Simulation summary

## clean tungsten (110) surface, Mo(CO)6 adsorbed on a full inhibitor layer of trimethylamine (bound by NMe3 → C3H8N* + ½ H2; 3.4 per nm²), less one molecule per cell,, 1.48 nm² slab cell, gas phase at 10 Pa
transition-state theory on rev-vdW-DF2//r2SCAN+rVV10 results
remark: not checked against measurements; with estimated vibrations
log10 of the equilibrium fractional coverage by the intact molecule, ignoring reactions (250 °C): -10.5

## OH-terminated m-ZrO₂(-111) (4.5 bridging OH nm⁻²), surface Zr atom (bonded to 6 O, and to S of the adsorbate; 1.6 Å below the adsorbate-free surface's top heavy atom) beside intact adsorbed EtSH, adsorption density 0.75 nm⁻²
HSE06 ΔSCF on r2SCAN+rVV10 geometries results
remark: its lab check passed, but had no case like this; its calibration, in a metal, may not carry over; at best metastable, as a reacted form is lower; less sure for a transition metal in a compound
core-level Zr 3d5/2 binding energy (from the vacuum level of the adsorbate-free surface, calibrated to one measured line): 185.85 eV